Q: What does hybrid DFT (HSE06) give for an As dangling bond (backed by one As, one Ga and one In) with added H near the interface of Al2O3 on As-terminated In0.5Ga0.5As(001) (bottom As-terminated (001) In₀.₅Ga₀.₅As/Al₂O₃ interface #2, site 1.3 Å into In₀.₅Ga₀.₅As) (remark: one site in one model; shallow levels aren't counted; a lower structure may be missing)?
A: The sole stable charge state within the In₀.₅Ga₀.₅As band gap is 0.00 e.